P on N's site next to interstitial F in wurtzite GaN [P63mc] (charge -1) was studied in r2SCAN, where its Bader charge of Ga (one atom 1.8 Å from the defect's centre) equals 1.52 e, its Bader charge of Ga (mean over 2 atoms 2.2 Å from the defect's centre) equals 1.43 e, its Bader charge of N (mean over 4 atoms 2.7 Å from the defect's centre) equals -1.60 e, its Bader charge of Ga (mean over 2 atoms 2.8 Å from the defect's centre) equals 1.70 e, its Bader charge of Ga (one atom 3.0 Å from the defect's centre) equals 1.63 e and its Bader charge of Ga (one atom 3.3 Å from the defect's centre) equals 1.40 e.
Mo solute in tetragonal WSi2 [I4/mmm] (rich limits from the elemental reference phases or the onset of spontaneous vacancy formation, neglecting secondary compound phases) was studied in RPBE on r2SCAN geometries (remark: the same calculation in r2SCAN missed its lab check; may not be converged with the cell's size; this route is in doubt), where its equilibrium activation energy of diffusion by W vacancies, from its most stable site (W-rich) equals 9.42 eV and its equilibrium activation energy of diffusion by W vacancies, from its most stable site (Si-rich) equals 8.51 eV.
Within r2SCAN+rVV10, isolated Ti atom on free-standing monolayer octahedral (1T) PtSe2 with one Pt site vacant (adatom site after deposition from below) (remark: the atom pulls one of the sheet's from its place) is found to have a Bader charge of Ti of 1.51 e, a Hirshfeld moment of Ti of 0.00 μB, a net spin moment of 0 μB, a shortest Ti-Pt distance of 2.35 Å and a shortest Ti-Se distance of 2.63 Å.
a pair of neutral N and Al atoms in vacuum (lowest-energy electronic state found) was studied in scalar-relativistic r2SCAN, where its energy of the next electron configuration found above the lowest (1.4 Å apart) equals 0.47 eV and its energy of the next electron configuration found above the lowest (1.5 Å apart) equals 0.06 eV.
Within CCSD(T)//ωB97X-D3(BJ), the gas-phase dissociative ionization e⁻ + GaCl(OMe) → GaCl + OCH3⁺ (rearranged) + 2 e⁻ (remark: not checked against measurements) is found to have a thermochemical threshold energy at 0 K of 8.65 eV.
An O atom (bonded to 4 Zn; 3.26 Å from the defect) at an O vacancy holding one H (charge -1; as H on metal; the missing O was bonded to 4 Zn; nearest metals Zn at 1.1 Å, Zn at 1.6 Å, Zn at 2.2 Å, Zn at 3.2 Å and Zn at 3.3 Å) in amorphous InGaZnO_x (In/Ga/Zn molar ratio 1/1/4) was studied in LAK on r2SCAN geometries (remark: such values missed their lab check; a learned potential made the glass; metals trap two of the electrons, and in HSE06 such forms are almost never as stable as charge +1; includes a lasting rearrangement of the glass), where its quadrupole coupling C_Q of ¹⁷O equals -2.08 MHz.
Within r2SCAN, H interstitial in amorphous In-Ga-Zn-O (In:Ga:Zn = 1:3:6) (154-atom supercell, sample 6, E_F at the CBM, referenced to ½H2) (remark: a learned potential made the glass; the activation energy is too high, to judge by measurements) is found to have a lowest formation energy plus long-range migration barrier (charge +1) of 0.23 eV.
CH2CH(C)O* → CHCH(C)O* + H* on Rh(211) was studied in rev-vdW-DF2, where its C-H distance in the transition state (breaking bond) equals 1.48 Å, its magnitude of the transition state's imaginary frequency (rigid slab) equals 805 cm-1, its net Bader charge on the adsorbate in the transition state equals -0.84 e and its zero-point correction to the forward barrier equals -0.20 eV.